Calculated properties

According to rVV10, magnesium cadmium chloride (MgCd₂Cl₆) in C2/m has a bulk modulus of 25 GPa.

According to PET-OMAD-S (machine-learned potential), intermetallic ZrRu₂Sn in Fm-3m has a bulk modulus of 197 GPa.

According to PBEsol, rubidium lithium platinum oxide (Rb₂Li₂PtO₄) in C2/m has a bulk modulus of 75 GPa.

According to PBEsol, In₅P₄Sb in I-4 has a bulk modulus of 61 GPa.

At the EAM (force field) level, intermetallic W₂TaMo₃ in P2/m shows a bulk modulus of 271 GPa.

According to PBEsol, Hf3TaCN3 in Pmm2 has a bulk modulus of 290 GPa.

At the PET-OMAD-S (machine-learned potential) level, CaAgI₅Br in P1 shows a bulk modulus of 15 GPa.

According to rVV10, Na2ThCl6 in P-31m has a bulk modulus of 14 GPa.